DFT results

r²SCAN predicts that Pb8Mg2TeS5Se4 (Amm2) has a mean atomic volume of 27 Å³/atom.